With r2SCAN, we obtain for GaNaH2 in Pnma, no. 62 a calculated least direct gap of 1.64 eV.
Calculations on CuK2Sb in Cmcm, no. 63 with HSE06 yield a calculated least direct gap of 1.97 eV, a density of 3.30 g/cm³ and an energy above competing phases of -33 meV/atom.